Calculated properties

At the r²SCAN level, triclinic LaCaBaSbO6 (space group P-1) shows a calculated least direct gap with spin-orbit coupling of 4.58 eV.